At the HSE06 level, monoclinic V2Au (C2/m) shows a ΔH_f of 0.0 eV/atom. According to PBEsol, rhombohedral BaIrF6 (R-3m) (+1.5% equibiaxial strain in (11-20), other strain components zero) has a DOS within ~0.2 eV of E_F of 0.942 states/eV per atom, a near-E_F spin polarization of -98.11 %, a largest local magnetic moment (spin contribution) of 0.552 μB, an elastic strain energy of 2.553 meV per atom and an average in-plane stress (tensile positive) of 1.715 GPa.